Calculated properties

Formula; Symmetry; Case; Method; Result
cubic RuAl; Pm-3m, cubic; step (edge ∥ [011]) on the (100) surface (Al termination), for the Ru atom having 13 neighbors in a 3.09 Å radius, one-layer steps separated by 4.2 Å terraces on vicinal (2 -1 1), unreconstructed and stoichiometric, minimum-energy edge termination in PBEsol with chemical potentials halfway between their limits, edge atom with fewest neighbors is Al with 6; PBEsol; "displacement u_⊥ from the bulk lattice site (normal to the vicinal plane, positive outwards) -0.01 angstrom; mean bond-length relaxation (d − d_bulk)/d_bulk -0.4 %; centre of the occupied d band (ε_d − E_F) -2.14 eV"
NiAl; Pm-3m; step along [010] on the Al-ended (100) surface, unreconstructed, one layer high, from the vicinal (401) surface with terraces 11.4 Å wide, lowest-energy edge termination in PBEsol at midway chemical potentials, whose least coordinated atom is Al with 8 neighbours, with 0.5 fewer Al atoms per period than the crystal and its terraces would have, mean over the Al atoms with 9 neighbours within 2.98 Å; PBEsol; "displacement u_⊥ from the bulk lattice site (normal to the vicinal plane, positive outwards) -0.03 angstrom; mean bond-length relaxation (d − d_bulk)/d_bulk -1.0 %"